First-principles data

Ca3Ni7Al2 (space group R-3m, No. 166) was studied in r2SCAN, where its plasma frequency ωp equals 2.96 eV, its square root of the mean-square Fermi velocity equals 2.71 ×10⁵ m/s, its resistivity–mean free path product (ρλ) equals 16.4 ×10⁻¹⁶ Ω m², its lowest plasma frequency ωp equals 2.48 eV, its highest plasma frequency ωp in any direction equals 3.73 eV and its product of resistivity and electron mean free path along the most favourable axis equals 11.6 ×10⁻¹⁶ Ω m².

Within r2SCAN, MgIr4B4 (space group P42/n, No. 86) is found to have a stiffness coefficient c16 of 11.6 GPa.

Within r2SCAN, CsThMo2O8Cl (space group P21/c, No. 14) is found to have a formation energy of -2.64 eV per atom.

RbTl2AlF6 (space group R-3m) was studied in r2SCAN, where its principal EFG component Vzz at the Al site equals 0.28 ×10²¹ V/m², its asymmetry parameter of the electric field gradient at Al equals 0.00, its magnitude of CQ(Al) equals 0.989 MHz, its maximum aluminum nuclear quadrupole resonance (NQR) frequency equals 0.297 MHz, its principal EFG component Vzz at the F site equals 5.03 ×10²¹ V/m² and its asymmetry parameter of the electric field gradient at F equals 0.02.